Calculated properties

compound	space group	method	result
Zr2RuAl3	R-3m	r2SCAN	modulus of the ruthenium nuclear quadrupole coupling e²Qq/h 49.2 MHz; highest nuclear quadrupole resonance frequency of ruthenium 14.8 MHz; electric field gradient V$_{zz}$ at Al -1.95 ×10²¹ V/m²; quadrupole asymmetry parameter for aluminum 0.05; modulus of the aluminum nuclear quadrupole coupling e²Qq/h 6.92 MHz; highest nuclear quadrupole resonance frequency of aluminum 2.07 MHz
NiRhPdGa	F-43m	r2SCAN	site-projected magnetic moment of Ni 0.87 μ_B; site-projected magnetic moment of Rh 0.24 μ_B; site-projected magnetic moment of Pd 0.05 μ_B
Y2TeS2	Immm	r²SCAN+rVV10	bulk modulus B 49.5 GPa
Ag$_2$Ir$_2$La$_5$	Cmce, #64	r2SCAN	mean Bader atomic volume of lanthanum 24.2 Å³; mean Bader atomic volume of iridium 29.8 Å³; mean Bader atomic volume of silver 35.3 Å³
Ca6AgZn5	Cmmm	r2SCAN	stiffness coefficient c$_{44}$ 30.2 GPa; stiffness coefficient c$_{55}$ 30.6 GPa; stiffness coefficient c$_{66}$ 16.1 GPa
Ba2Rh3PdSb4	P-4m2	r2SCAN	plasma energy 3.87 eV; square root of the mean-square Fermi velocity 4.77 ×10⁵ m/s; ρλ 16.7 ×10⁻¹⁶ Ω m²; ω$_p$,min 2.53 eV; maximum plasma frequency 4.39 eV; electrical resistivity times electron mean free path (ρ·λ) for transport along the best axis 12.8 ×10⁻¹⁶ Ω m²
C$_8$H$_{12}$O$_2$	P2$_1$/c, #14	r²SCAN+rVV10	mean net atomic charge of C from Bader analysis 0.23 e; mean net atomic charge of H from Bader analysis 0.03 e; mean net atomic charge of O from Bader analysis -1.08 e
Co$_3$SrB$_2$	P6/mmm, #191	r2SCAN	volume-specific absorption cross-section σ$_{abs}$/V of a small sphere in H₂O (400–700 nm) 17 μm²/μm³; volume-specific absorption cross-section σ$_{abs}$/V of a small sphere in H₂O (700–1350 nm) 6.5 μm²/μm³